First-principles data

With r²SCAN+rVV10, we obtain for the (011) surface of KSrRh₃PtBi₄ in P1̄ a surface energy of 0.8 J/m².

Calculations on the (001) surface of Pt₄Cu₂ZnAl in P4/mmm with r²SCAN yield a surface energy of 1.9 J/m².

Calculations on the (101) surface of Zr₃Ti₂Si₃ in Pnma with r²SCAN yield a surface energy of 2.0 J/m².

With r²SCAN, we obtain for the (301) surface of BaIr₄Sb₁₂ in Im3̄ a surface energy of 0.8 J/m².

With r²SCAN, we obtain for the (210) surface of AcRuGe₃ in Pm3̄n a surface energy of 1.0 J/m².

With r²SCAN, we obtain for the (112̄1) surface of CaRh₃Ga₂ in P6/mmm a surface energy of 1.5 J/m².

Calculations on the (100) surface of orthorhombic antiperovskite Ba₃GeO with r²SCAN yield a surface energy of 0.5 J/m².

Calculations on the (100) surface of KAgMgSnO₄ in P2₁/c with r²SCAN+rVV10 yield a surface energy of 1.0 J/m².

Calculations on the (0001) surface of ScNb₃S₆ in P6₃22 with r²SCAN (remark: may be polar) yield a surface energy of 1.4 J/m².

Calculations on the (001) surface of Pd₇GaAs₂ in I4/mmm with r²SCAN yield a surface energy of 0.9 J/m².

Calculations on the (105) surface of ScCo₂B₂ in I4/mmm (no spin) with r²SCAN yield a surface energy of 2.5 J/m².

Calculations on the (111) surface of Y₅Rh₄Ge₁₀ in P4/mbm with r²SCAN yield a surface energy of 1.4 J/m².

With r²SCAN, we obtain for the (110) surface of Li₃Ga₇N₈ in Pmc2₁ a surface energy of 1.4 J/m².

Calculations on the (101̄4) surface of CsZrTe₂ in R3̄m with r²SCAN+rVV10 yield a surface energy of 0.4 J/m².

With r²SCAN, we obtain for the (111̄) surface of Mg₅PtV₁₂O₃₆ in P1̄ a surface energy of 0.8 J/m².

With r²SCAN, we obtain for the (101) surface of ScZrCo₂Si₂ in P2₁/m a surface energy of 1.8 J/m².

Calculations on the (0001) surface of RhZr₂Te₆ in R3̄m with r²SCAN yield a surface energy of 0.1 J/m².

Calculations on the (001) surface of Na3LiW2Mo4Se8 in P-1 with r²SCAN yield a surface energy of 0.4 J/m².

Calculations on the (001) surface of Si₂O₃Se in Ima2 with r²SCAN yield a surface energy of 1.0 J/m².

With r²SCAN, we obtain for the (011) surface of RhSb in Pnma a surface energy of 0.9 J/m².

With r²SCAN, we obtain for the (230) surface of ZnBeSi₂N₄ in Pc (remark: may be polar) a surface energy of 2.5 J/m².

With r²SCAN, we obtain for the (101̄2) surface of ThSi₃N in P3̄m1 a surface energy of 1.3 J/m².

Calculations on the (011̄2) surface of AuGa₃₁As₈P₂₄ in R3m with r²SCAN yield a surface energy of 0.8 J/m².

With r²SCAN, we obtain for the (100) surface of RhIrP in P4₂/mmc a surface energy of 1.9 J/m².

Calculations on the (001) surface of HfZr₂Si₄Se in I4̄m2 with r²SCAN yield a surface energy of 0.3 J/m².

With r²SCAN, we obtain for the (112̄0) surface of Cs₄NaSnWO₃F₉ in P3m1 a surface energy of 0.3 J/m².

Calculations on the (100) surface of wurtzite-derived beta-copper gallium oxide with r²SCAN+rVV10 yield a surface energy of 1.0 J/m².

With r²SCAN+rVV10, we obtain for the (112̄0) surface of CuPt-ordered In₀.₅Ga₀.₅As a surface energy of 0.7 J/m².

Calculations on the (001) surface of Nb₄MoGe₅Sb₅ in P4/n with r²SCAN yield a surface energy of 0.9 J/m².

Calculations on the (013) surface of CuO in P-1 with r²SCAN+U+rVV10 (remark: may be polar) yield a surface energy of 1.6 J/m².

With r²SCAN, we obtain for the (111) surface of Zn₂Pt₃O₈ in P4₃32 (remark: may be polar) a surface energy of 0.9 J/m².

With r²SCAN, we obtain for the (202̄1) surface of Mo₂Tc₂C₃ in P6₃/mmc a surface energy of 3.3 J/m².